Calculated properties

compound, symmetry, system, theory, remark, result
rhombohedral lanthanum aluminate, "R3̄c, rhombohedral", defect pair of a substitutional Mg impurity at the Al site and a missing Al atom, HSE06, the host may rearrange around Mg_Al–v_Al(0); a level of Mg_Al–v_Al may be missing, transition level (0/-2) above Ev 1.34 eV; transition level (0/-2) below Ec 4.12 eV
diamond cubic Si, Fd-3m, In on Si's site next to Sn on Si's site, HSE06, at or just beyond a band edge in HSE06, donor level (+1/0) above Ev -0.02 eV; donor ionization energy (+1/0) 1.16 eV
monoclinic In₂Cu₂TeS₃, "C2, monoclinic", substitutional Sn impurity at the In site, HSE06, further charges may be stable, transition level (+1/-1) above Ev 0.89 eV; transition level (+1/-1) below Ec 0.15 eV
rhombohedral platinum disulfide, "R3̄m, rhombohedral", missing S atom, DD-RSH-CAM, -, double acceptor level (-1/-2) above Ev 2.04 eV; double acceptor level (-1/-2) below Ec 0.10 eV
B1 lead selenide, -, Se-on-Pb antisite, DD-RSH-CAM, further charges may be stable, transition level (0/-2) above Ev 0.10 eV; transition level (0/-2) below Ec 0.42 eV
tetragonal titanium nickel gallium antimonide (Ti₂Ni₂GaSb), "I4̄2d, tetragonal", missing Ga atom, HSE06, -, triple donor level (+3/+2) above Ev 0.15 eV; triple donor level (+3/+2) below Ec 0.56 eV; double donor level (+2/+1) above Ev 0.27 eV; double donor level (+2/+1) below Ec 0.44 eV; donor level (+1/0) above Ev 0.35 eV; donor ionization energy (+1/0) 0.37 eV
tetragonal zirconium silicate, "I4₁/amd, tetragonal", defect pair of a substitutional F impurity at the O site and a substitutional F impurity at the O site, HSE06, the host may rearrange around F_O–F_O(-1), double acceptor level (-1/-2) above Ev 6.25 eV; double acceptor level (-1/-2) below Ec 0.22 eV
zinc blende GeSi, "F4̄3m, cubic", substitutional S impurity at the Ge site, HSE06, further charges may be stable, double donor level (+2/+1) above Ev 0.33 eV; double donor level (+2/+1) below Ec 0.77 eV; donor level (+1/0) above Ev 0.76 eV; donor ionization energy (+1/0) 0.34 eV